DFT results

r2SCAN meta-GGA gives monoclinic CdZnO2 (space group P2, no. 3) an a of 4.907 Å, a b of 4.851 Å and a lattice constant c of 7.455 Å.
GGA-PBEsol predicts that a Cl-for-Se substitution (Cl_Se) in tetragonal LiCu2TaSe4 (space group P-42m, no. 111) (site fraction 1/16) has an energy of substitution of 0.91 eV.
TM predicts that hexagonal BaRh6Ge4 (space group P-6m2, no. 187) has a mean density of states in a window of roughly ±0.4 eV centred on EF of 0.429 states/eV per atom.
When CuGaTe2 (I-42d) is measured, the band gap is 1.24 eV (300 K, p-type). HSE06 hybrid DFT predicts that chalcopyrite CuGaTe2 (space group I-42d, no. 122) has a calculated largest gap near EF of 1.326 eV and a calculated energy gap between occupied and unoccupied states of 1.326 eV.
DFT-LDA gives a neutral vacancy on the vanadium sublattice (v_V) in hexagonal Zr3V2Ge3 (space group P6_3/mcm, no. 193) (vs. pure elements, 32 atoms/cell) (remark: doubtful: it includes the strain energy of another functional's geometry) a defect formation enthalpy ΔHf of 2.21 eV.
TPSS gives MoGe5N8 (space group Pmma) (close pair) (remark: doubtful: it includes the strain energy of another functional's geometry) a pair interaction energy (negative = attractive) of -1.623 eV.
HSE12 gives the rhombohedral Sr2SbBr(11-20) surface (space group R-3m, no. 166) (4.7 Å thick) (remark: doubtful: it includes the strain energy of another functional's geometry) a surface formation energy of 0.49 J/m^2.
DFT-LDA gives neutral Ti on the Zn site (Ti_Zn) in tetragonal Ti2ZnAl (space group P4/mmm, no. 123) (32 atoms per supercell) a mean density of states in a window of roughly ±0.4 eV centred on EF of 1.004 states/eV per atom.
r²SCAN-L predicts that CdTiAlGa (space group Pmm2) has a mean density of states in a window of roughly ±0.4 eV centred on EF of 0.373 states/eV per atom.
GGA-PBEsol gives the tetragonal PdSn4(100) surface (space group P4/nbm, no. 125) (12.9 Å thick) a workfunction of 4.28 eV.
BEEF-vdW gives the hexagonal BaGa(11-20) surface (space group P6_3/mmc, no. 194) (16.8 Å thick) a calculated band gap of 0.00 eV.
r2SCAN meta-GGA gives the (100) surface of BaPt3As (space group Cmcm) (12.7 Å film) a workfunction of 3.63 eV.
PET-OMAD-S+D3(BJ) (machine-learned potential) gives W2S3Te (space group C2/m) a G_VRH of 38.38 GPa, an isotropic Young's modulus in the Voigt–Reuss–Hill (VRH) scheme of 98.43 GPa and a Poisson's ratio (Voigt–Reuss–Hill average) of 0.282.
r²SCAN+D3(BJ) gives the (110) surface of Bi2Ge2O7 (space group C2/m) (11.3 Å film) a surface formation energy of 0.59 J/m^2.
r²SCAN+SOC predicts that the (110) surface of Zr2VN2 (space group C2/m) (12.3 Å film) has a workfunction of 2.88 eV.
DFT-LDA gives a neutral vacancy on the Ti sublattice (V_Ti) in trigonal Ti6N2O (space group P-31m, no. 162) (27 atoms per supercell) a mean density of states in a window of roughly ±0.4 eV centred on EF of 0.778 states/eV per atom.
r2SCAN meta-GGA gives a neutral Fe vacancy in UFe3B2 (space group P6/mmm) (36-atom cell) a mean density of states in a window of roughly ±0.4 eV centred on EF of 0.638 states/eV per atom.
HSE06+D3(BJ) predicts that a sheet of TaSn3S4Se4 (space group Pm) (2 layers) has a calculated band gap of 0.00 eV.
rev-vdW-DF2 gives orthorhombic Pd4BiAs3 (space group Imm2, no. 44) a mean density of states in a window of roughly ±0.2 eV centred on EF of 0.431 states/eV per atom.
DFT-LDA gives Mn3FeBC3 (space group Pm) a mean density of states in a window of roughly ±0.4 eV centred on EF of 0.707 states/eV per atom, a spin polarization ratio near the Fermi energy of -0.03 % and a largest on-site spin moment of 2.058 μ_B.
rev-vdW-DF2 predicts that InGa5TeS5 (space group Cm) has a formation energy per atom of -0.62 eV atom⁻¹.
GGA-PBEsol predicts that neutral Ge on the C site (Ge_C) in hexagonal Lu5Ge3C (space group P6_3/mcm, no. 193) (36 atoms per supercell) has a mean density of states in a window of roughly ±0.4 eV centred on EF of 0.478 states/eV per atom.
rVV10 gives a P-for-O substitution (P_O) in triclinic H4CdCN2OCl2 (space group P-1, no. 2) (site fraction 1/4) an a of 3.876 Å, a b of 8.217 Å, a lattice constant c of 9.586 Å, an avg. dopant–NN distance of 1.826 Å and a change in cell volume per atom of 3.312 %.
HSE06 hybrid DFT predicts that rhombohedral Ca2BiS (space group R-3m, no. 166) has a mean density of states in a window of roughly ±0.2 eV centred on EF of 0.289 states/eV per atom and a mean Fermi speed of 6.933 10⁵ m/s.